Simulation summary

r²SCAN+rVV10 run on In4S5 (C2/m) finished: shear modulus = 29 GPa, Young's modulus = 75 GPa
r2SCAN run on Zr6CoSn2 (P-62m) finished: energy of formation = -0.4 eV per atom
r2SCAN run on W3MoOs4 (Pmm2) finished: bulk modulus = 353 GPa
r2SCAN run on BPd5 (P21/c, no. 14) finished: volume = 14 Å³ per atom
r2SCAN run on AlCuGeN4Si (Pc, no. 7) finished: electronic permittivity = 5.36
Boltzmann equation in the hybrid HSE06 run on double perovskite Ba2MgO6Te finished: share of the lattice thermal conductivity that is tunnelling between modes at 300 K by the Boltzmann equation in HSE06 = 3.59 %, ratio of the best direction's lattice thermal conductivity to the worst's at 300 K by the Boltzmann equation in HSE06 = 1.00, lattice thermal conductivity in its worst direction at 300 K by the Boltzmann equation in HSE06 = 6.67 W/(m K), mean width of the phonons, as a share of their frequency, at 300 K by the Boltzmann equation in HSE06 = 1.78 %, mean lattice thermal conductivity in HSE06 at 300 K = 6.67 W/(m K)
Boltzmann equation in r²SCAN run on HgTe8Tl4Zn5 (C2, no. 5), temperature: 300 finished: mean lattice thermal conductivity at 300 K by the Boltzmann equation in r2SCAN = 0.36 W/(m K), lattice thermal conductivity in its worst direction at 300 K by the Boltzmann equation in r2SCAN = 0.32 W/(m K), ratio of the best direction's lattice thermal conductivity to the worst's at 300 K by the Boltzmann equation in r2SCAN = 1.35, mean width of the phonons, as a share of their frequency, in r2SCAN at 300 K = 6.6 %, share of the lattice thermal conductivity that is tunnelling between modes in r2SCAN at 300 K = 41 %
r2SCAN run on RbBaTiTaO6 (R3m) finished: electronic permittivity = 5.02, lowest optical vibration at Γ = 134 cm⁻¹, highest vibration at Γ, with the longitudinal shift = 832 cm⁻¹, mean frequency of the polar vibrations = 200 cm⁻¹
r²SCAN+rVV10 run on AgTe3 (Im-3m), wavelength: 633, thickness: 10 finished: redness a* = -9, yellowness b* = 30, chroma C* = 31, share of sunlight that a flat surface absorbs = 18 %, transmittance of daylight through a film 10 nm thick = 54 %, width of the hyperbolic range of photon energy = 0.00 eV
r²SCAN+D4 run on Hf5N4 (P-3m1, no. 164) finished: shear modulus = 153 GPa, Young's modulus = 380 GPa
r²SCAN+rVV10 run on Pb4SSe3 (Pm-3m, no. 221) finished: density = 8.05 g/cm³, energy above competing phases = 9 meV/atom, cohesive energy = 3.61 eV/atom
Boltzmann equation in r²SCAN run on AlHgRbSe3 (P21/c, no. 14), temperature: 300 finished: mean lattice thermal conductivity at 300 K by the Boltzmann equation in r2SCAN = 0.34 W/(m K), lattice thermal conductivity in its worst direction at 300 K by the Boltzmann equation in r2SCAN = 0.20 W/(m K), ratio of the best direction's lattice thermal conductivity to the worst's at 300 K by the Boltzmann equation in r2SCAN = 2.75, mean width of the phonons, as a share of their frequency, in r2SCAN at 300 K = 4.2 %, share of the lattice thermal conductivity that is tunnelling between modes in r2SCAN at 300 K = 30 %